rock-salt ScSe (space group Fm-3m) was studied in SCAN, where its computed band gap equals 0.00 eV.